Q: What does WC give for ZrHf3O8 in C222 (remark: doubtful: it includes the strain energy of another functional's geometry)?
A: The formation energy from the elements is -3.57 eV per atom.

Task: estimate the PBEsol result for CoRuSi2 in #123.
Answer: lattice parameter a 2.875 Å, cell length c 5.522 Å, density 7.863 g/cm3 and average nearest-neighbour interatomic distance 2.433 Å

Task: estimate the PBEsol result for PdPtSi2 in #11 (-1.5% uniaxial strain along [100]).
Answer: calculated bandgap energy 0.00 eV

Q: What does PBEsol give for ordered Ga0.5Al1.5O3 in #148 (R-3 order with 12% unlike pairs)?
A: The configurational energy (R3 ordering taken as zero) is 1.297 meV/atom.

Task: estimate the PET-OMat-S (machine-learned potential) result for Pt2TlZn in P4/mmm.
Answer: formation energy from the elements -0.19 eV per atom

Q: What does RPBE+D3+SOC give for a sheet of BeSiCS?
A: The formation energy from the elements is 0.17 eV per atom.

Q: What does PBE give for ordered Sn0.75Si0.25O2 in #10?
A: The effective mass of electrons is 0.21 m_e.

Q: What does rev-vdW-DF2 give for Zn3LuPAs2 in #187 (-1% uniaxial strain along [0001])?
A: The effective mass of electrons is 0.08 m_e.

Task: estimate the LDA result for ZrSrN2 in #166 (-2.4% biaxial strain in the (0001) plane, other dimensions held).
Answer: strain energy Es 23.78 meV/atom and average in-plane stress (tensile positive) -11.47 GPa

Task: estimate the PBE result for NiCoPt2 in #119 (remark: doubtful: it includes the strain energy of another functional's geometry).
Answer: formation energy from the elements -0.04 eV per atom

Task: estimate the PBE result for ordered Mg0.5Zn0.5S0.5Se0.5 in #156 (on the lattice of CdZnSSe).
Answer: effective mass of electrons 0.17 m_e

Q: What does LDA give for a free-standing 2D crystal of cobaltous chloride (+1.2% biaxial strain in its plane)?
A: The work function Φ is 5.95 eV.